Simulation summary

| Compound | Case | Method | Remark | Result |
|---|---|---|---|---|
| free-standing (100) slab of antipolar orthorhombic (Pbca) Hf0.5Zr0.5O2 with 7 cation layers | clean slab, Hf and Zr on alternating planes, indexed to a 10.0 × 5.2 × 5.1 Å bulk cell | r²SCAN+rVV10 | not checked against measurements | mean cation Bader charge in cation layer 7 (counted from the face with the higher vacuum level) 2.58 e |
| unsupported 8-cation-layer (011) slab cleaved from ferroelectric o-ZrO2 (Pca21) | polar axis along c, NH substituted for O, 1 per face per 38 Å² cell, face polarity as cut | r²SCAN+rVV10 | not checked against measurements; the film left that phase as it relaxed, and what it became depends on the search | mean cation Bader charge in cation layer 7 (counted from the polarization's positive face) 2.62 e; mean cation Bader charge in cation layer 8 (counted from the polarization's positive face) 2.59 e |
| unsupported 8-cation-layer (001) slab cleaved from ferroelectric o-HfO2 (Pca21) | polar axis [001], coverage of 2 H2O per 26 Å² on each face, with 1 H⁺ per 26 Å² shifted from the positive face to the negative face | r²SCAN+rVV10 | not checked against measurements | mean cation Bader charge in cation layer 7 (counted from the polarization's positive face) 2.66 e; mean cation Bader charge in cation layer 8 (counted from the polarization's positive face) 2.67 e |